DFT results

N vacancy near the interface of SiO2 on Si3N4 (model 2), z = 6.3 Å into a-Si₃N₄ (z = 0 at interface 2), bonding neighbors: 3 Si
functional: DFT-r2SCAN
remark: one site in one model; the glass itself may hold the carrier; the defect moves or rebonds away from this site; not converged with the cell's size; the same calculation in HSE06 missed its lab check
transition level above valence band of amorphous Si3N4 (-1/-3): 3.38 eV